{"formula": "tetragonal tungsten digermanide (WGe2)", "sg": "#139", "case": "(001) biaxial strain, ε = +2%", "xc": "r2SCAN", "lowest optical phonon frequency at Γ (imaginary shown as negative) [1/cm]": 148.3}
{"formula": "tetragonal Hf2ZrRh", "sg": "#123", "case": "-0.8% [110] uniaxial strain", "xc": "SG4", "lowest optical phonon frequency at Γ (imaginary shown as negative) [1/cm]": 82.50}
{"formula": "VSTe", "sg": "P-6m2", "xc": "r2SCAN+D3(BJ)", "lowest optical phonon frequency at Γ (imaginary shown as negative) [1/cm]": 31.06}
{"formula": "orthorhombic ZrRhPtAu", "sg": "#47", "xc": "r2SCAN", "lowest optical phonon frequency at Γ (imaginary shown as negative) [1/cm]": 100.8}
{"formula": "tetragonal ScNbSn", "sg": "#129", "xc": "MACE-MPA-0 (machine-learned potential)", "lowest optical phonon frequency at Γ (imaginary shown as negative) [1/cm]": 72.39}
{"formula": "monoclinic ZnWS4", "sg": "#15", "xc": "r2SCAN+rVV10", "lowest optical phonon frequency at Γ (imaginary shown as negative) [1/cm]": 13.94}
{"formula": "monoclinic Rb3NaAuICl2", "sg": "#6", "case": "+1.5% [100]/[010] shear strain", "xc": "PET-OMAD-S (machine-learned potential)", "lowest optical phonon frequency at Γ (imaginary shown as negative) [1/cm]": 27.13}
{"formula": "cubic Cd6SnO8", "sg": "#225", "xc": "PBEsol", "lowest optical phonon frequency at Γ (imaginary shown as negative) [1/cm]": 59.74}